Computed values

silicon (100) surface in the 2×1 reconstruction with one fluorine atom at each end of every dimer, etch step (*Si)2(*SiF)SiF → the surface without it + SiF2(g) (SiF2 leaving, with its neighbour's F; doped with P; P in place of a subsurface Si, two bonds from the site), cell area 1.18 nm² | rev-vdW-DF2//r2SCAN+rVV10 (remark: r2SCAN+rVV10 missed its lab check on desorption; a state is metallic, and so sensitive to the k-mesh; for the first to leave a perfect terrace; for very heavy doping, and the dopant's effect is uncertain by about 0.1 eV) | net energy change of the reaction ending in isolated products: 3.62 eV